First-principles data

formula  symmetry  system  method  remark  result  expt.
Y3As2Bi  P-3m1  (10-10) surface plane, t_film = 10.7 Å  r2SCAN+SOC  -  DOS near EF (about ±0.2 eV) 0.234 states/eV per atom  -
Mo2TaSi6  C2/m  -  vdW-DF3-opt1  -  DOS near EF (about ±0.2 eV) 0.300 states/eV per atom  -
Ti2GaN  R3m  (11-20) surface, 8.9 Å film  GGA-PBEsol  -  DOS near EF (about ±0.2 eV) 0.614 states/eV per atom  -
AlPd5Mg2  Pbam  (100) surface plane, t_film = 8.1 Å  HSE  -  DOS near EF (about ±0.2 eV) 0.281 states/eV per atom  -
ZrSc3  P63/mmc  (0001) surface plane, t_film = 10.1 Å  r2SCAN+D3(BJ)-ATM  -  DOS near EF (about ±0.2 eV) 1.963 states/eV per atom  -
NbMo2S2Se4  Cm  sheet, 2 layers  LDA  -  DOS near EF (about ±0.2 eV) 0.461 states/eV per atom  -
ZrMnGe  Pnma  (010) surface, 3.7 Å film  vdW-DF-C09  -  DOS near EF (about ±0.2 eV) 0.971 states/eV per atom; spin polarisation in the vicinity of the Fermi level -39.20 %; maximum site-projected spin moment 3.308 μ_B  -
ScPd2Cu  I4/mmm  (100) surface, 8.0 Å film  LDA  doubtful  DOS near EF (about ±0.2 eV) 0.506 states/eV per atom  -
BaSrF2  R-3m  (11-20) surface, 8.8 Å film  HISS+SOC  -  DOS near EF (about ±0.2 eV) 0.260 states/eV per atom  -
AuTa3  P4/mmm  (110) surface plane, t_film = 9.5 Å  mBEEF  doubtful  DOS near EF (about ±0.2 eV) 0.846 states/eV per atom  -
Fe3B2  P4/mbm  (101) surface, 3.8 Å film  GGA-PBEsol  -  DOS near EF (about ±0.2 eV) 0.915 states/eV per atom; spin polarisation in the vicinity of the Fermi level -34.48 %; maximum site-projected spin moment 2.308 μ_B  -
InTi2Hf3  Cmmm  (010) surface plane, t_film = 6.6 Å  r²SCAN  -  DOS near EF (about ±0.2 eV) 1.977 states/eV per atom  -
SnSi3C  Imm2  (010) surface plane, t_film = 7.5 Å  GGA-PBEsol  -  DOS near EF (about ±0.2 eV) 0.250 states/eV per atom  -
NiTmSb  F-43m  -  r²SCAN  -  DOS near EF (about ±0.2 eV) 2.906 states/eV per atom; Fermi velocity averaged over the Fermi surface 0.465 10⁵ m/s; spin polarisation in the vicinity of the Fermi level -93.76 %; maximum site-projected spin moment 1.708 μ_B  -
Cr2FeSe4  C2/m  -  GGA-PBEsol  -  DOS near EF (about ±0.2 eV) 0.634 states/eV per atom; spin polarisation in the vicinity of the Fermi level 47.36 %; maximum site-projected spin moment 2.729 μ_B  ordered moment = 3.4 μB (monoclinic, for Fe, neutron diffraction)
Cu8Si  I4/mmm  (101) surface plane, t_film = 13.1 Å  r²SCAN  -  DOS near EF (about ±0.2 eV) 0.282 states/eV per atom  -
ZrTaAlC  P63mc  -  GGA-PBEsol  -  DOS near EF (about ±0.2 eV) 0.313 states/eV per atom  -
Al4Mo  I4/m  (110) surface plane, t_film = 9.3 Å  TM  -  DOS near EF (about ±0.2 eV) 0.575 states/eV per atom  -
PdRhScMg  F-43m  (110) surface plane, t_film = 4.5 Å  HISS  -  DOS near EF (about ±0.2 eV) 0.286 states/eV per atom  -
Co3Fe2  -  (0001)-cut slab, approximately 10 Å thick, {111} in cubic notation, with nickel replacing the outermost iron  GGA-PBEsol  -  DOS near EF (about ±0.2 eV) 1.158 states/eV per atom; spin polarisation in the vicinity of the Fermi level -72.87 %; maximum site-projected spin moment 1.756 μ_B  -
Pd2IrMg6  P-3m1  (0001) surface plane, t_film = 8.5 Å  optB86b-vdW  doubtful  DOS near EF (about ±0.2 eV) 0.413 states/eV per atom  -
MnTi2Zr  P4/mmm  (110) surface plane, t_film = 8.5 Å  GGA-PBEsol  -  DOS near EF (about ±0.2 eV) 1.248 states/eV per atom  -
CeSbTe  -  (001)-cut slab, t ≈ 9 Å, outermost Te atoms replaced with Se  r²SCAN  -  DOS near EF (about ±0.2 eV) 1.710 states/eV per atom; spin polarisation in the vicinity of the Fermi level 95.00 %; maximum site-projected spin moment 0.979 μ_B  -
Sr2Ca4La  P3m1  (11-20) surface, 5.8 Å film  r²SCAN  doubtful  DOS near EF (about ±0.2 eV) 1.440 states/eV per atom  -
ZnMo2Ti3  P4/mmm  (101) surface plane, t_film = 12.0 Å  rMS-RPBEl  doubtful: the average over energy may be far from the value at the Fermi level itself, and can even change the other way  DOS near EF (about ±0.2 eV) 1.059 states/eV per atom  -
Ti2CO  I41/amd  (110) surface plane, t_film = 9.0 Å  vdW-DF2  -  DOS near EF (about ±0.2 eV) 0.429 states/eV per atom  -
Zn2NiRh  Fm-3m  (110) surface plane, t_film = 8.2 Å  BLYP  -  DOS near EF (about ±0.2 eV) 0.508 states/eV per atom  -
WNbGe2Si2  C2/m  (100) surface plane, t_film = 16.3 Å  optB88-vdW  -  DOS near EF (about ±0.2 eV) 0.455 states/eV per atom  -
RuNb2  P-3m1  -  GGA-PBEsol  -  DOS near EF (about ±0.2 eV) 0.489 states/eV per atom  -
Au2Cu8Si  -  (100) film, about 13 Å thick (on the ordered crystal's own axes), with Li for the outermost Au  GGA-PBEsol  -  DOS near EF (about ±0.2 eV) 0.322 states/eV per atom  -
Ru3Co  P63/mmc  (10-10) surface, 9.1 Å film  GGA-PBEsol  -  DOS near EF (about ±0.2 eV) 1.460 states/eV per atom; spin polarisation in the vicinity of the Fermi level 0.07 %; maximum site-projected spin moment 0.927 μ_B  -
Bi2Ag2Ba  P21/m  -  LDA  -  DOS near EF (about ±0.2 eV) 0.371 states/eV per atom  -